First-principles data

r2SCAN predicts that tetragonal VMn2Al5 (space group I4/mmm) (remark: doubtful) has a D(E) averaged from about 0.2 eV below to about 0.2 eV above E_F of 0.351 states/eV per atom, a spin polarization P close to the Fermi level of -38.65 % and a maximum local spin moment of 2.613 μ_B.
LDA gives L12 Fe3Pt (space group Pm-3m) a D(E) averaged from about 0.2 eV below to about 0.2 eV above E_F of 1.236 states/eV per atom, a mean magnitude of the group velocity on the Fermi surface of 2.804 10⁵ m/s, a spin polarization P close to the Fermi level of -47.82 % and a maximum local spin moment of 2.569 μ_B. In experiments on it, the ordered moment is 2.7 μB (Cu3Au type, for Fe, 4.2 K, atomically ordered).
HSE12s gives the rhombohedral Ti2Pt3Cu3(10-10) surface (space group R32) (4.0 Å thin film) a D(E) averaged from about 0.2 eV below to about 0.2 eV above E_F of 0.574 states/eV per atom.
HSE06 predicts that a (110)-cut slab of LaCu2SnSb (~9 Å slab cut parallel to {100} of the tetragonal parent structure, with Ag occupying the outermost Cu sites) (remark: doubtful) has a D(E) averaged from about 0.2 eV below to about 0.2 eV above E_F of 0.312 states/eV per atom.